DFT results

With LDA, we obtain for Zn₄Pb₂S₅Se in R3m (keeping the Hg₂Zn₄S₅Se lattice) a computed VBM–CBM gap of 0.82 eV.